First-principles data

PET-OMat-S (machine-learned potential) run on Ta₄CrMo₅C₄N₆ (No. 156), far pair (remark: doubtful: the cells may differ in a second way, such as a distortion that only some of them made, so their differences needn't come from the stated change) finished: interaction energy of the pair (negative for attraction) = 0.167 eV
HSE06 run on Cd₅HgSbSe₅ (No. 146), middle pair (remark: doubtful: it includes the strain energy of another functional's geometry) finished: interaction energy of the pair (negative for attraction) = -0.250 eV
r²SCAN+rVV10 run on Ti₈FeCo₇ (No. 139), close pair (remark: doubtful: it includes the strain energy of another functional's geometry) finished: interaction energy of the pair (negative for attraction) = 0.014 eV
HSE06 run on Hf₂Pd₂Te₇Cl (No. 164), middle pair (remark: doubtful: it includes the strain energy of another functional's geometry) finished: interaction energy of the pair (negative for attraction) = 1.317 eV
HSE06 run on Pt₄In₇Fe (No. 227), far pair (remark: doubtful: it includes the strain energy of another functional's geometry) finished: interaction energy of the pair (negative for attraction) = -0.194 eV
SOGGA run on Pt2Au19Cu14 (R-3), far pair (remark: doubtful: it includes the strain energy of another functional's geometry) finished: interaction energy of the pair (negative for attraction) = 0.062 eV
SCAN0 run on Sr₄Sn₂PO₇ (No. 35), far pair (remark: doubtful: it includes the strain energy of another functional's geometry) finished: interaction energy of the pair (negative for attraction) = -0.943 eV
GGA-PBEsol run on Nb₆CS₇ (No. 6), far pair (remark: doubtful) finished: interaction energy of the pair (negative for attraction) = -0.315 eV
r²SCAN+SOC run on Ca₉Ag₁₈Cd₂Ga₁₆ (No. 8), middle pair (remark: doubtful: it includes the strain energy of another functional's geometry) finished: interaction energy of the pair (negative for attraction) = 0.032 eV
GGA-PBEsol run on Ca₄Ta₄SO₁₃ (No. 51), far pair finished: interaction energy of the pair (negative for attraction) = 0.349 eV
SevenNet-l3i5 (machine-learned potential) run on Ta7BiGa4C4 (P-6m2), middle pair finished: interaction energy of the pair (negative for attraction) = -0.493 eV
GGA-PBEsol run on Cs₃Y₃Zn₃BiSe₈ (No. 63), far pair (remark: doubtful: the cell, or its vacuum, may be too small for this result) finished: interaction energy of the pair (negative for attraction) = -0.346 eV
AM05 run on Mg₈O₂AsS₅ (No. 9), middle pair (remark: doubtful: it includes the strain energy of another functional's geometry) finished: interaction energy of the pair (negative for attraction) = -0.126 eV
HSE06 run on Hf₆Zn₅CoN₂ (No. 8), close pair (remark: doubtful: it includes the strain energy of another functional's geometry) finished: interaction energy of the pair (negative for attraction) = 0.412 eV
MACE-MPA-0 (machine-learned potential) run on Ir₉FeSn₈ (No. 8), far pair finished: interaction energy of the pair (negative for attraction) = 0.014 eV
optB88-vdW run on Zr6V5BiC2 (R3m), far pair (remark: doubtful: it includes the strain energy of another functional's geometry) finished: interaction energy of the pair (negative for attraction) = 0.517 eV